DFT results

DFT (LDA) predicts that Ga2PAs in P-4m2 has a mean electron mass of 0.07 electron masses.